Computed values

Crystal	Symmetry	Case	Method	Shortest Ti–Ti distance [Å]	Minimum interatomic distance r$_{min}$ for Ti-Si pairs [Å]	Shortest Si–Si distance [Å]
TiSi$_2$	No. 63	vacancies created by randomly removing Si atoms, 6.1 defects per 100 lattice sites, i.e. 9% of the Si sublattice	DFT-PBEsol	3.10	2.48	2.33